DFT results

r2SCAN with half a core hole gives an O atom (neighbours Ga at 1.85 Å (which has 4 O), Ga at 1.86 Å (4 O), Zn at 2.00 Å (4 O); 2.83 Å from the defect) at an O vacancy (charge +2; the missing O was bonded to 1 In and 2 Ga; nearest metals In at 2.1 Å, Ga at 2.6 Å, Ga at 2.7 Å, Ga at 2.8 Å and Zn at 3.0 Å) in InGaZnO4 in the amorphous state (broadened by 1 eV, energy scale aligned to the experimental peak of ZnO) (remark: such values missed their lab check; a learned potential made the glass; includes a lasting rearrangement of the glass) an onset of the O K-edge absorption (where the cross-section reaches 0.25 Mb) of 532.83 eV, a centroid of the O K-edge absorption (over 528 to 548 eV) of 539.05 eV, a peak energy of the O K-edge absorption (1st of 4 peaks) of 535.8 eV, a peak energy of the O K-edge absorption (2nd of 4 peaks) of 537.2 eV, a peak energy of the O K-edge absorption (3rd of 4 peaks) of 540.5 eV and a peak energy of the O K-edge absorption (4th of 4 peaks) of 544.4 eV.